DFT results

With PBEsol, we obtain for cubic Ac1 La7 in Fm-3m a bulk modulus B of 28 GPa.
With r2SCAN, we obtain for a (110) thin film of Au1 Ba2 Sb1 (thickness ≈ 12 Å, indices referred to the ordered cell, P substituted for the outermost Sb) a theoretical Eg^dir of 0.915 eV.
With MACE-MPA-0 (machine-learned potential), we obtain for rhombohedral Ca3 Cu7 Mg1 Zn1 in R3m a Voigt–Reuss–Hill shear modulus of 23.98 GPa, a polycrystalline Young's modulus (Hill) of 63.58 GPa, an ω_max(Γ) of the simulation cell of 268.6 cm⁻¹, a formation energy referenced to the R-3m phases of Ca3Cu7Zn2 and Ca3Cu7Mg2 of -0.307 meV/atom, a ν (Hill average) of 0.326 and a polycrystalline P-wave velocity of 4.232 km/s.
Calculations on a neutral native Sn interstitial (Sn_i) in rhombohedral Nb1 S6 Sn2 in R-3 (relative to the pure elements, supercell of 36 atoms) with r²SCAN+D3(BJ) yield an E_form of -0.39 eV.
Calculations on tetragonal ordered Cd0.25Zn0.75O(100) surface in I-42m (7.0 Å thin film) with SevenNet-l3i5 (machine-learned potential) yield a surface energy per unit area of 1.66 J m⁻².
With r²SCAN+D3(BJ), we obtain for triclinic Cu2 Sc1 Zn10 in P-1 an average DOS within approximately ±0.4 eV of the Fermi level of 0.333 states/eV per atom.
With LAK, we obtain for a neutral vacancy on the Sn sublattice (V_Sn) (site 1 of 3) in triclinic Cd1 O2 Sn1 in P1 (periodic cell with 24 atoms) a total spin moment ms of the cell of 0.002 μ_B and a largest local spin magnetic moment μ_spin of 0.000 μ_B.
With r²SCAN+SOC, we obtain for orthorhombic Mo6 Nb1 V2 W3(010) surface in Cmmm (4.7 Å thin film) an average DOS within approximately ±0.2 eV of the Fermi level of 1.358 states/eV per atom.
Calculations on trigonal Hg1 S2 Sn1(10-10) surface in P-3m1 (12.6 Å thin film) with PBEsol yield a theoretical Eg of 0.00 eV.
With r²SCAN+rVV10, we obtain for Mn4FeNi5 in P4/mmm an average DOS within approximately ±0.2 eV of the Fermi level of 0.587 states/eV per atom, a spin polarization around the Fermi energy of -50.18 % and a largest local spin magnetic moment μ_spin of 3.824 μ_B.
With HSE06, we obtain for a neutral vacancy on the Mo sublattice (V_Mo) (site 1 of 2) in hexagonal Mo3 N5 Nb2 in P-6m2 (periodic cell with 40 atoms) an average DOS within approximately ±0.4 eV of the Fermi level of 0.280 states/eV per atom.
With MVS, we obtain for Al substituting for B (Al_B) (3-fold site) in tetragonal B4 Ni1 Y1 in I4/mmm (1 out of 16) an average DOS within approximately ±0.4 eV of the Fermi level of 0.259 states/eV per atom.
With HSE06, we obtain for orthorhombic O4 Ti1 V1(100) surface in Pmma (3.8 Å thin film) (remark: doubtful: it includes the strain energy of another functional's geometry) a surface energy per unit area of 0.51 J m⁻².
Calculations on face-centered cubic Ru(110) surface (16.0 Å thin film) with PBEsol yield a theoretical Eg of 0.00 eV. In experiments on bulk Ru (hexagonal, P63/mmc), the band gap is 0 eV (a metal, no gap).
With SG4, we obtain for D022 NbPd3 in I4/mmm an average DOS within approximately ±0.4 eV of the Fermi level of 0.496 states/eV per atom.
With PBEsol, we obtain for Zr substituting for V in NaCaVO4 in Cmcm (1 in 4) a ΔE_sub of 1.84 eV.